First-principles data

- tetragonal Ir4Mo5Ni (P4/mmm): PBEsol C33 495.4 GPa, C44 220.1 GPa, Poisson's ratio (Hill) 0.270, longitudinal acoustic velocity (polycrystalline average) 6.018 km s⁻¹, polycrystalline shear wave velocity 3.380 km s⁻¹, Debye temperature (elastic) 462.4 K
- AgCdInSe3 (Cm): PBEsol softest optical mode frequency at q = 0 (negative if unstable) 28.20 cm-1